Calculated properties

Task: estimate the r²SCAN+rVV10 result for the reaction Si-N + HBr → Si-Br + H-N of one molecule with one Si-N bond in amorphous phase of Si4O5N2 (at one 1.73 Å bond picked as typical, with the attacked Si bonded to 2 O and 2 N, and the leaving N to 3 Si at angles of 107° and 129° to the bond, with the molecule beside it, before it reacts) (remark: a learned potential made the glass).
Answer: Si–N distance for the scissile bond (attacked to departing atom) 1.73 angstrom, interatomic distance from the attacked Si center to the Br of the reacting molecule 4.86 angstrom, distance of the transferred hydrogen atom from the molecule's bromine atom 1.44 angstrom and N···H distance (leaving atom to transferred atom) 5.69 angstrom